Calculated properties

HSE06-D3(BJ)//r²SCAN+rVV10 with a CCSD(T) cluster correction predicts that the reaction O-H* + Si3H8 → O-SiH2(SiH3)* + SiH4 (first ligand exchange) on amorphous SiO2 with 4.1 OH per nm² (1.45 nm² cell) (remark: r2SCAN+rVV10 missed its lab check on barriers; one patch of a glass that a learned potential made) has an activation barrier (from the adsorbed state) of 2.10 eV, a transition-state energy (relative to the separated reactants) of 1.27 eV, a reverse barrier (from the adsorbed products) of 2.78 eV and an overall barrier (largest rise from any state to a later one, desorption included) of 2.10 eV.
HSE06-D3(BJ)//r²SCAN+rVV10 gives the etch step (*Si)2(*SiH)Si• + CH2F2(g) → (*Si)2(*SiH)SiF + CH2F(g) (the dangling bond taking F from CH2F2) on hydrogen-passivated Si(100)-2×1 surface with one hydrogen atom on each dimer atom (supercell cross-section 1.18 nm²) (remark: this method missed its lab check on barriers; semilocal DFT tends to lower or remove radicals' barriers) an activation barrier (from the adsorbed state) of 1.24 eV, a transition-state energy (relative to the separated reactants) of 1.06 eV, a reverse barrier (from the adsorbed products) of 1.72 eV and an overall barrier (largest rise from any state to a later one, desorption included) of 1.24 eV.
RPBE//r²SCAN+rVV10 predicts that the reaction N-Si(SiCl3)Cl2* + NH3 → N-Si(SiCl3)Cl(NH2)* + HCl (co-reactant's ligand exchange; following N-H* + Si2Cl6 → N-Si(SiCl3)Cl2* + HCl; the grafted Si is bonded to one NH of the surface; SiCl3 = trichlorosilyl) on β-Si3N4(0001) with 6.0 NH2 and 6.0 NH per nm² (1.50 nm² cell) (remark: r2SCAN+rVV10 missed its lab check on barriers; the saddle may be that of another motion) has an activation barrier (largest rise from a minimum to a saddle) of 0.50 eV, a transition-state energy (relative to the separated reactants) of 0.62 eV and a reverse barrier (largest rise from a minimum to a saddle) of 0.22 eV.
rev-vdW-DF2//r²SCAN+rVV10 gives the etch step (*Ge)GeH2F + H(g) → *Ge• + GeH3F(g) (H• breaking the last Ge-Ge back bond) on Ge(111) covered by 1 ML H (one per top Ge atom) (1.25 nm^2 surface supercell) (remark: r2SCAN+rVV10 missed its lab check on barriers; semilocal DFT tends to lower or remove radicals' barriers) an activation barrier (from the adsorbed state) of 0.00 eV, a transition-state energy (relative to the separated reactants) of -0.04 eV, a reverse barrier (from the adsorbed products) of 1.33 eV and an overall barrier (largest rise from any state to a later one, desorption included) of 0.21 eV.
HSE06-D3(BJ)//r²SCAN+rVV10 with a ωB97M-V cluster correction gives the reaction Cl* + H* → HCl(g) (recombinative desorption) at the two atoms of one dimer (Si-Cl and Si-H) on 2×1-reconstructed Ge(001) with a single atomic layer of Si at the surface, otherwise H-saturated (periodic surface cell, 2.56 nm²) (remark: r2SCAN+rVV10 missed its lab check on barriers; no saddle was found) an activation barrier of 3.10 eV.
ωB97M-V//r²SCAN+rVV10 gives the etch step *Hf + *OH + HF(g) + NH3(g) → *Hf-F + H2O(g) + NH3(g) (HF turning OH into H2O, with NH3 as the proton's relay) on amorphous HfO2 with 6.7 OH per nm² (1.19 nm² cell) (remark: not checked against measurements; a higher saddle may lie on the way; one patch of a glass that a learned potential made; the saddle covers only a later part of the step) an activation barrier (from the start of the path) of 0.04 eV and a transition-state energy (relative to the separated reactants) of -1.33 eV.
r²SCAN+rVV10 gives the reaction AsH3(g) + Cl* → AsH2* + HCl(g) (exchange with a surface group; the molecule's H atom bonds to the surface group's Cl atom, and the rest of the molecule stays on the surface) at a surface Ga atom on otherwise clean GaAs(111)A-2×2 (a neighbouring As bears H, 1.66 nm² cell) (remark: not checked against measurements) an activation barrier (from the adsorbed state) of 1.26 eV, a transition-state energy (relative to the separated reactants) of 0.69 eV, a reverse barrier (from the adsorbed products) of 0.16 eV and an overall barrier (largest rise from any state to a later one, desorption included) of 1.55 eV.
HSE06-D3(BJ)//r²SCAN+rVV10 predicts that the etch step *GaCl + Cl2(g) → *GaCl-Cl + Cl (on 1 N), where Cl is shared with Ga (Cl2 splitting its Cl-Cl bond; once the site has reacted with 1 Cl2) on clean GaN(10-10) surface (0.99 nm^2 surface supercell) (remark: not checked against measurements; a barrierless path may exist; a higher saddle may lie on the way; a lower path may exist; the saddle covers only a later part of the step) has an activation barrier (from the start of the path) of 0.61 eV and a transition-state energy (relative to the separated reactants) of -2.35 eV.
RPBE//r²SCAN+rVV10 predicts that the reaction O-H* + O-Si(OH)3* → (O)2Si(OH)2* + H2O (condensation; following O-H* + SiCl4 → O-SiCl3* + HCl and then O-SiCl3* + H2O → O-SiCl2(OH)* + HCl and then O-SiCl2(OH)* + H2O → O-SiCl(OH)2* + HCl and then O-SiCl(OH)2* + H2O → O-Si(OH)3* + HCl; the grafted Si is bonded to one O of the surface) on (0001) surface of α-Al<sub>2</sub>O<sub>3</sub>, hydroxylated with 15.3 bridging OH per nm² (slab area 1.37 nm² per cell) (remark: not checked against measurements) has an activation barrier of 1.29 eV, a reverse barrier (from the adsorbed products) of 0.87 eV and an overall barrier (largest rise from any state to a later one, desorption included) of 1.29 eV.
HSE06-D3(BJ)//r²SCAN+rVV10 gives the ligand transfer F* + SiCl4 → Cl* + SiFCl3, which hands Cl to a top Hf atom (originally bonded to 6 F; already with 1 Cl in place of as many F) on HfF<sub>4</sub>(100) surface (1.52 nm^2 surface supercell) (remark: r2SCAN+rVV10 missed its lab check on barriers) an activation barrier (from the adsorbed state) of 0.90 eV, a transition-state energy (relative to the separated reactants) of 0.32 eV, a reverse barrier (from the adsorbed products) of 0.78 eV and an overall barrier (largest rise from any state to a later one, desorption included) of 0.90 eV.